DFT results

Compound  Space group  Functional  Remark  Energy of mixing ΔE$_{mix}$ (reference states: Cs$_{2}$PbSnBr$_{6}$ and Cs$_{2}$PbSnCl$_{6}$, both in space group Fm$\bar{3}$m) [meV/atom]
Cs$_{2}$PbSnBrCl$_{5}$  #107  AM05  doubtful: it includes the strain energy of another functional's geometry  1.304